MoSn$_5$ [I4/mcm] by optB88-vdW => density of states within about 0.4 eV of the Fermi level 0.299 states/eV per atom
Nb8ReN9 [Cm], close pair by HSE06 => density of states within about 0.4 eV of the Fermi level 0.202 states/eV per atom